Computed values

Hf3Zr3CoIn2 [No. 189] was studied in DFT (r2SCAN) (remark: the magnetic order is undecided), where its largest site-resolved magnetic moment equals 0.12 μ_B, its volume magnetization μ0M equals 0.05 T, its abs(P(EF)) equals 21 % and its FM stabilisation energy against the most favourable competing order equals 1.8 meV per magnetic atom.
Na3H2(OH) [No. 8] was studied in DFT (r2SCAN), where its calculated density equals 1.69 g/cm^3, its energy above the convex hull of competing phases equals 22 meV/atom and its cohesive energy Ec equals 2.63 eV atom⁻¹.
Within DFT (r2SCAN), Fe2InO4 [No. 12] is found to have a ΔHf of -1.6 eV atom⁻¹.
CuC6N4H8 [No. 43] was studied in HSE06, on the structure from r2SCAN, where its high-frequency dielectric constant (HSE06) equals 2.64.